First-principles data

| crystal | symmetry | case | method | result |
|---|---|---|---|---|
| Ti2Ta3Mo4 | I4/mmm | (107) surface | r²SCAN | γ_surf 2.61 J/m^2 |
| YNb3O9 | C2/c | - | r²SCAN | calculated density 3.17 g/cm³; energy above the convex hull of competing phases 167 meV per atom; E_coh per atom 6.75 eV atom⁻¹ |